Calculated properties

DFT (PBEsol) predicts that RhTlFr2F6 [Fm-3m] has a softest optical mode frequency at q = 0 (negative if unstable) of 45.18 cm-1. DFT (PBEsol) predicts that Zn6Nb2Ti [P6/mmm] has a softest optical mode frequency at q = 0 (negative if unstable) of 103.3 cm-1. SevenNet-l3i5+D3(BJ) (machine-learned potential) gives K2Sn3Te5 [C2/m] a softest optical mode frequency at q = 0 (negative if unstable) of 18.25 cm-1. DFT (PBEsol) predicts that MnIn2TeO8 [Cmmm] has a softest optical mode frequency at q = 0 (negative if unstable) of 74.92 cm-1. DFT (PBEsol) gives Zn3CoTi4 [P4/mmm] a softest optical mode frequency at q = 0 (negative if unstable) of 70.11 cm-1. PET-OMAD-S (machine-learned potential) gives PtLa2Se [R-3m] a softest optical mode frequency at q = 0 (negative if unstable) of 62.11 cm-1. MACE-MPA-0 (machine-learned potential) predicts that Ni5Pd [P-6m2] has a softest optical mode frequency at q = 0 (negative if unstable) of 63.75 cm-1. PET-OMat-S (machine-learned potential) predicts that SrZnIn2Sn [I4mm] has a softest optical mode frequency at q = 0 (negative if unstable) of 22.11 cm-1. SevenNet-0 (machine-learned potential) gives NiPt3Ta [C2/c] a softest optical mode frequency at q = 0 (negative if unstable) of 39.90 cm-1. PET-OMat-S (machine-learned potential) predicts that Mo4W4Ta [I4/mmm] has a softest optical mode frequency at q = 0 (negative if unstable) of 114.5 cm-1. MACE-MPA-0 (machine-learned potential) predicts that Sc5CoAg4 [P4/mmm] has a softest optical mode frequency at q = 0 (negative if unstable) of 44.95 cm-1. DFT (PBEsol) gives IrCu3 [P4/nmm] a softest optical mode frequency at q = 0 (negative if unstable) of 66.51 cm-1. PET-OMat-S+D3(BJ) (machine-learned potential) predicts that Mo2Se3Te [C2/m] has a softest optical mode frequency at q = 0 (negative if unstable) of 23.24 cm-1. rVV10 gives WNbSSe3 [Pmn21] a softest optical mode frequency at q = 0 (negative if unstable) of 19.30 cm-1. MEAM (force field) predicts that Co4Ni [C2/m] has a softest optical mode frequency at q = 0 (negative if unstable) of 167.3 cm-1. DFT (PBEsol) predicts that GaSn2CuO4 [C2/m] has a softest optical mode frequency at q = 0 (negative if unstable) of 82.66 cm-1.